Calculations on a substrate-free Hf<sub>0.5</sub>Zr<sub>0.5</sub>O<sub>2</sub> film with a thickness of 8 cation layers, cut parallel to the (111) plane of the polar Pca21 crystal (polar axis c, Hf and Zr in alternate planes, in-plane lattice relaxed, with areas as cut, bare) with r2SCAN+rVV10 (remark: not checked against measurements) yield an energy of the crystal that it was cut from relative to the bulk monoclinic (P21/c) phase of 38.7 meV per cation and a vacuum level at the polarization's positive face minus that at its negative face of -3.29 eV.
With PBEsol on r2SCAN+rVV10 geometries, we obtain for a free-standing (112) film of 5 cation layers cut from tetragonal (P42/nmc) ZrO2 (indexed on a 3.6 × 3.6 × 5.2 Å cell, bare, held to its symmetry) (remark: not checked against measurements) an energy of the crystal that it was cut from relative to the bulk monoclinic (P21/c) phase of 78.7 meV per cation.
Calculations on a substrate-free HfO<sub>2</sub> film with a thickness of 8 cation layers, cut parallel to the (101) plane of the polar Pca21 crystal (polar axis ∥ c, surface O-to-F exchange (2 F per O) at a coverage of 1 exchanged O per 36 Å² on each face) with one-shot HSE06 on r2SCAN+rVV10 orbitals and geometries (remark: not checked against measurements) yield an energy of the crystal that it was cut from relative to the bulk monoclinic (P21/c) phase of 71.9 meV per cation.